crystal	system	method	remark	result
a Ga dangling bond (backed by three As) near the interface of HfO2 on GaAs(110)	1.0 Å into the GaAs from interface 1, the upper (110) face of GaAs against HfO2, total charge 0, reaction: Ga• + H2O → Ga-OH + H	HSE	one path at one site in one model; the released atom ends up bonded, not free; may include a change elsewhere in the stack; not checked against measurements	ΔE_TS vs. DB⁰ + H₂O(g) 0.96 eV; energy of the final state with respect to the neutral dangling bond plus free H₂O -0.27 eV
amorphous Zr₂Al₂O₇ with one added Y atom	E_F = E_g/2 above the VBM	HSE06 on r2SCAN geometries	not checked against measurements; a learned potential made the glass	energetically favoured charge state 3 e
amorphous InGaZnO4 of low density (5.53 g/cm³)	O atom (bonded to 1 In, 2 Ga and 1 Zn; 3.95 Å from the defect) at interstitial H (charge +1; as a hydroxyl; nearest metals Zn at 2.4 Å, Ga at 2.7 Å, Zn at 2.8 Å, Ga at 2.8 Å and Zn at 2.9 Å)	LAK on r2SCAN geometries	such values missed their lab check; a learned potential made the glass; the sign means little, as η is near 1	¹⁷O C_Q 1.71 MHz
amorphous InZnO_x (In/Zn = 2/1)	O atom (bonded to 3 In and 1 Zn at 1.89 to 2.53 Å), melt-quench model no. 7, without defects	r2SCAN with semicore states	such values missed their lab check; a learned potential made the glass	¹⁷O C_Q -2.02 MHz
reaction Ru(cymene)(chd)* → Ru(cyclo[C(CH(CH3)2)CHCHC(CH2)CHCH])(chd)* + H* on Ru(0001) precovered with 5.0 O per nm²	1.59 nm² cell, chd: 1,3-cyclohexadiene, cymene: p-cymene	rev-vdW-DF2	this method missed its lab check on clean surfaces' barriers; any barrier to entering the layer is left out	E_TS relative to the gas-phase reactant -1.13 eV
amorphous Ga-Zn oxide (Ga:Zn = 5:1)	Zn atom (bonded to 4 O; 3.53 Å from the defect) at an O vacancy (charge 0; the missing O was bonded to 3 Ga; nearest metals Ga at 1.6 Å, Ga at 1.7 Å, Ga at 2.3 Å, Ga at 3.2 Å and Ga at 3.3 Å)	LAK on r2SCAN geometries	such values missed their lab check; a learned potential made the glass; includes a lasting rearrangement of the glass	⁶⁷Zn quadrupole coupling C_Q (eQV_zz/h) -24.0 MHz
the gas-phase abstraction Ga(C2H5)3 + Br → Ga(C2H4)(C2H5)2 + HBr	-	ωB97X-D3(BJ)	-	entropy of reaction at 298 K and 1 bar 21.4 J/(mol K); zero-point energy correction to the reaction enthalpy -15.5 kJ mol⁻¹
gas-phase dissociation TeMe(OtBu) → TeMe + OtBu	-	CCSD(T)//ωB97X-D3(BJ)	not checked against measurements	BDE at 0 K 2.29 eV